Computed values

At the r2SCAN level, the palladium–strontium anti-site defect pair in O4Pd3Sr (space group Pm-3n) (charge: 0) shows an energy to exchange two nearby atoms of 4.55 eV. According to r2SCAN+U, the molybdenum–vanadium anti-site defect pair in MoO5V (space group Cm) (charge: 0) has an energy to exchange two nearby atoms of -0.04 eV. According to r2SCAN, the iron–platinum anti-site defect pair in L12-ordered Fe3Pt (charge: 0) has an energy to exchange two nearby atoms of 0.43 eV. According to r2SCAN, the molybdenum–zirconium anti-site defect pair in kappa-phase Mo4O3Zr9 (charge: 0) has an energy to exchange two nearby atoms of 2.11 eV. At the r2SCAN level, the iron–lanthanum anti-site defect pair in Fe2La2O3S2 (space group I4/mmm) (charge: 0) shows an energy to exchange two nearby atoms of 3.28 eV. At the r2SCAN+rVV10 level, the molybdenum–tellurium anti-site defect pair in β-MoTe2 (charge: 0) shows an energy to exchange two nearby atoms of 4.51 eV. According to r2SCAN+rVV10, the magnesium–tellurium anti-site defect pair in ordered MgTe0.8S0.2 (space group I-4m2) (charge: 0) (remark: ends as another defect, in which an exchanged atom lies far from the site that it was given) has an energy to exchange two nearby atoms of 5.64 eV. According to r2SCAN, the barium–holmium anti-site defect pair in BaHo2O5Pd (space group P4/mbm) (charge: 0) has an energy to exchange two nearby atoms of 3.04 eV. At the r2SCAN+rVV10 level, As and Bi on each other's sites in Bi2AsS2 (space group C2/m) (charge: 0) shows an energy to exchange two nearby atoms of 0.54 eV. At the r2SCAN level, the magnesium–titanium anti-site defect pair in Mg3Ni2Ti (space group Fd-3m) (charge: 0) shows an energy to exchange two nearby atoms of 1.47 eV. At the r2SCAN level, the tin–strontium anti-site defect pair in O4SnSr2 (space group P42/ncm) (charge: 0) shows an energy to exchange two nearby atoms of 4.33 eV. According to r2SCAN, the scandium–tellurium anti-site defect pair in O12Sc6Te (space group R-3) (charge: 0) has an energy to exchange two nearby atoms of 2.66 eV.